Q: What does LDA give for In3GaP4 (R3m) (+3% uniaxial strain along [0001])?
A: The CBM effective mass is 0.04 m0.

Task: estimate the PBEsol result for MgCoGeO4 (Imma) ((010) plane strained biaxially by -0.5%).
Answer: V/N 10 Å3/atom

Q: What does PET-OMat-S (machine-learned potential) give for Fe3NiO4 (Pmmm) ((001) plane strained biaxially by +2%)?
A: The E_strained − E_unstrained is 4.712 meV/atom and the mean in-plane normal stress in the tension-positive convention is 3.555 GPa.

Q: What does MACE-MPA-0 (machine-learned potential) give for Ta3Nb3Ru2C4 (P-3m1) (-1% uniaxial strain along [1-100])?
A: The E_strained − E_unstrained is 1.284 meV/atom and the uniaxial stress (tension positive) is -3.106 GPa.

Q: What does rev-vdW-DF2 give for VMo3S8 (P-6m2) (on the lattice of TaMo3S8)?
A: The net magnetization is 0.1 Bohr magnetons per atom.

Task: estimate the LAK result for a sheet of MoS2 (+4% biaxial strain in its plane).
Answer: valence band maximum below the vacuum level 5.9 eV

In the lab, NaBH4 (Fm-3m) shows a density of 1.1 g/cm³.
Q: What does PBEsol give for NaBH4 (P42/nmc)?
A: The mass density is 1.222 g/cm^3 and the average nearest-neighbor distance is 1.423 Å.

Q: What does B3LYP give for GeTiO4 (Cmmm) (at the lattice parameters of GeSiO4)?
A: The calculated minimum direct band gap is 3.509 eV.

Task: estimate the PBEsol result for ordered W0.6Mo0.4 (Fmmm).
Answer: distance from molybdenum to the furthest atom in its first coordination sphere 2.726 Å

Q: What does WC give for AgAu3 (Pm-3m) (on the lattice of CuAu3)?
A: The average Fermi velocity is 10.55 10⁵ m/s.

Task: estimate the r2SCAN result for Cd3NiCr8O16 (Cm).
Answer: calculated E_CBM − E_VBM over the mesh k-points only (may exceed the true E_g, taken as 0 if below 0.1 eV) 0.00 eV

Task: estimate the PBE result for ordered Cd0.5Zn0.5Te (P3m1) (under uniaxial strain of -3% in the [11-20] direction, other dimensions fixed).
Answer: calculated VBM–CBM gap 0.6 eV

Task: estimate the r²SCAN+rVV10 result for MnFeAl2Sn2 (P-4m2) ((001) plane strained biaxially by -2.4%).
Answer: calculated VBM–CBM gap 0.0 eV

Task: estimate the PBEsol result for an isolated sheet of ZrTe2 (in-plane strain: +1.5%, biaxial).
Answer: E_vac − E_F 4.9 eV

Task: estimate the PBE result for NiPt3GeSi3 (Pm) (-1.2% biaxial strain in the (010) plane).
Answer: cell length a 5.481 Å, lattice parameter b 3.644 Å, unit-cell edge length c 5.933 Å, mass density 11.22 g/cm^3, average nearest-neighbor distance 2.414 Å and shortest center-to-vertex distance in the Ni coordination polyhedron 2.367 Å

Task: estimate the PBE+D3(BJ) result for InTe (C2/m) ((001) plane strained biaxially by -3%).
Answer: E_strained − E_unstrained 9.708 meV/atom and mean in-plane normal stress in the tension-positive convention -1.604 GPa